Computed values

Ga diffusion in bulk Cu was studied in RPBE (remark: the same calculation in r2SCAN missed its lab check), where its ΔE_sub of Ga relative to the most stable Ga state there equals 0.00 eV and its energy of the Ga–vacancy pair on the Cu lattice sites above the Ga ground-state configuration there equals 0.90 eV.